NiSi2 (I4/mcm) by hybrid DFT (HSE06) => calculated E<sub>g</sub> 0.00 eV
orthorhombic Ta<sub>2</sub>Cu (No. 69) by DFT (r2SCAN) => crystal density 14.77 g/cm3, mean nearest-neighbour distance 2.693 Å, lattice parameter a 3.596 Å, b-axis lattice constant 4.225 Å, lattice parameter c 12.60 Å, mean bond length between the Cu site and its 12 nearest neighbours 2.793 Å
rock-salt BaO (Fm-3m), +1% biaxial strain in the (110) plane by TASK => calculated E<sub>g</sub>^dir 3.329 eV; vs expt.: unstrained BaO (NaCl type, Fm-3m): smallest direct gap = 3.98 eV (single crystal, 2 K, direct gap at X point)
rhombohedral CsNbCl<sub>6</sub> (No. 166) by PET-MAD-S 1.6 (machine-learned potential) => cell volume per atom 32.0 Å3/atom
monoclinic ordered Mg<sub>0.5</sub>Cd<sub>0.25</sub>Hg<sub>0.25</sub>Se (No. 6) by DFT (r2SCAN) => θ<sub>D</sub>^el 157.8 K
Ca2LaNbO6 (C2/m) by AM05 => calculated E<sub>g</sub>^dir 3.115 eV
tetragonal WCo<sub>3</sub>Al<sub>2</sub> (No. 123), -1.5% equibiaxial strain in (001) by DFT (r2SCAN) (remark: without LO-TO splitting) => highest phonon wavenumber at q = 0 (without LO–TO splitting) 408 cm^-1
monoclinic Ti<sub>4</sub>NbWAl<sub>6</sub> (No. 12) by r2SCAN+D3(BJ)-ATM => cell volume per atom 15.7 Å3/atom
tetragonal BaFe<sub>2</sub>C<sub>2</sub> (No. 139), -1.5% equibiaxial strain in (001) by MACE-MPA-0 (machine-learned potential) => strain energy 5.867 meV per atom, mean in-plane stress (negative in compression) -4.362 GPa
triclinic ordered ZnSn<sub>0.5</sub>Si<sub>0.5</sub>AsP (No. 1) by hybrid DFT (HSE06) => calculated E<sub>g</sub> 1.82 eV
tungstenite (WS<sub>2</sub>) (No. 194), -4.5% [1-100] uniaxial strain, lateral dimensions fixed by r2SCAN+D3(BJ) => mean nearest-neighbour distance 2.371 Å, shortest W–neighbor distance in the first coordination shell 2.371 Å, maximum distance from W to its first-shell neighbors 2.400 Å
trigonal Rh<sub>3</sub>PtGa<sub>2</sub> (No. 164), with the lattice vectors of Rh<sub>3</sub>NiGa<sub>2</sub> by vdW-DF2 => DOS within ~0.2 eV of E<sub>F</sub> 0.498 states/eV per atom
monoclinic ordered In<sub>0.5</sub>Al<sub>0.25</sub>Ga<sub>0.25</sub>P<sub>0.5</sub>Sb<sub>0.5</sub> (No. 6) by DFT (PBEsol) => Voigt–Reuss–Hill shear modulus 29.07 GPa, VRH-averaged elastic modulus E 74.78 GPa, ω<sub>max</sub>(Γ) of the simulation cell 360.6 cm^-1, alloy formation enthalpy from the Pm parent compounds InGaPSb and InAlPSb 0.517 meV per atom, polycrystalline Poisson's ratio ν (Hill average) 0.286, calculated Vickers hardness (empirical relation) 4.390 GPa
orthorhombic Ga<sub>2</sub>Al<sub>2</sub>N<sub>3</sub>P (No. 35), +1% equibiaxial strain in (001) by MS0 => strain energy 1.948 meV per atom, mean in-plane stress (negative in compression) 2.522 GPa
BeNaAgSiSe4 (I-4) by DFT (PBEsol) => orientationally averaged effective hole mass (harmonic average) 1.182 m0, Voigt–Reuss–Hill shear modulus 12.58 GPa, VRH-averaged elastic modulus E 34.76 GPa, C<sub>11</sub> 81.18 GPa, C<sub>12</sub> 44.24 GPa, C<sub>13</sub> 43.80 GPa
MoZnAl2 (I-4m2) by DFT (r2SCAN) (remark: without LO-TO splitting) => highest phonon wavenumber at q = 0 (without LO–TO splitting) 367 cm^-1